Compound, Symmetry, Functional, Cell volume per atom [A^3/atom]
Cr3MoO8, Cmmm, r2SCAN+U, 10.1